Calculated properties

HSE06 gives a hexagonal intermetallic SrMgAl$_4$(10$\bar{1}$0) slab [P6/mmm] (film thickness 4.0 Å) a computed bandgap energy of 0.0 eV.
AM05 gives orthorhombic intermetallic WPt [Pmma] an average DOS within approximately ±0.4 eV of the Fermi level of 0.621 states/eV per atom.
r2SCAN+SOC predicts that a neutral platinum antisite on the lanthanum site (PtLa) in tetragonal intermetallic LaPtInGa$_2$ [P4/nmm] (periodic cell with 30 atoms) has an average DOS within approximately ±0.4 eV of the Fermi level of 0.422 states/eV per atom.
HSE06 predicts that a (100)-oriented film of intermetallic AuAg$_4$In (approximately 13 Å thick, indexed in the unit cell of the ordered structure) has a work function φ of 4.1 eV.
WC gives Hf4PtPd [P4/mmm] an average DOS within approximately ±0.4 eV of the Fermi level of 0.619 states/eV per atom.
r2SCAN predicts that an atomically thin sheet of ordered HfS$_{1.6}$Se$_{0.4}$ has a unit cell dimension a of 3.677 Å, a unit cell dimension b of 15.99 Å and a thickness t measured between outermost atomic centres of 3.371 Å.
PET-OMAD-S+D3(BJ) (machine-learned potential) predicts that tetragonal Ag$_2$GeHgTe$_4$ [I$\bar{4}$2m] has a shear modulus (VRH average) of 13.43 GPa, a Young's modulus (Voigt–Reuss–Hill average) of 37.03 GPa, a C11 of 61.48 GPa, a C12 of 45.14 GPa, a C13 of 45.84 GPa and a C33 of 59.97 GPa.
TASK predicts that an atomically thin sheet of monoclinic Bi$_2$I$_2$STe [Pm] (2-layer-thick film) (remark: doubtful) has a CBM depth below vacuum of 4.6 eV.
MACE-MPA-0 (machine-learned potential) gives iron incorporated on the vanadium sublattice (Fe$_{V}$) (next to 4 Mo, 4 Pd and 6 V) in tetragonal intermetallic V$_3$Mo$_2$Pd [P4/mmm] (1/12 substitution) a ΔE$_{sub}$ of 0.3 eV.
MS-PBEl predicts that the (10-10) surface of TaMoAs2 [P-3m1] (8.6 Å film) has an average DOS within approximately ±0.2 eV of the Fermi level of 0.761 states/eV per atom.
HSE06 gives orthorhombic Ag$_2$AlF$_5$ (silver aluminum fluoride) [Immm] a volume per atom of 14 Å^3/atom.
HSE06 gives WTi3C4 [I4/mmm] an average DOS within approximately ±0.2 eV of the Fermi level of 0.223 states/eV per atom.
HSE06 predicts that orthorhombic AgNi$_2$GaF$_8$ (silver nickel gallium fluoride) [Cmmm] has a computed widest DOS gap near the Fermi level E$_F$ of 3.325 eV, a computed HOMO-LUMO energy gap ΔE$_{HL}$ of 3.325 eV and a max. atomic spin moment m$_s$ of 1.811 μB.
HSE06 gives a (110) film of BaPdGa (about 10 Å thick (on the ordered crystal's own axes), with La for the outermost Ba) a work function φ of 2.7 eV.
r2SCAN+rVV10 predicts that tetragonal intermetallic Ir$_3$Co$_5$ [I4/mmm] has an average DOS within approximately ±0.4 eV of the Fermi level of 1.036 states/eV per atom, a spin polarization P close to the Fermi level of -38.83 % and a max. atomic spin moment m$_s$ of 2.075 μB.
r2SCAN gives a hexagonal intermetallic CoSn(10$\bar{1}$0) slab [P6$_3$/mmc] (film thickness 6.7 Å) a specific surface energy of 1.4 J/m2.